First-principles data

| Compound | Symmetry | Method | Remark | Energy of mixing ΔE_mix (reference states: Y2Ir3Rh and Y2Co3Rh, both in space group R-3m) [meV per atom] | VRH Poisson's ratio | Polycrystalline longitudinal elastic wave velocity v_l [km s⁻¹] | Transverse sound velocity v_t of the polycrystalline aggregate [km s⁻¹] | Debye temperature (elastic) [K] |
|---|---|---|---|---|---|---|---|---|
| RhIrCo2Y2 | C2/m | DFT-PBEsol | not the ground state | -30.96 | 0.334 | 4.740 | 2.368 | 314.3 |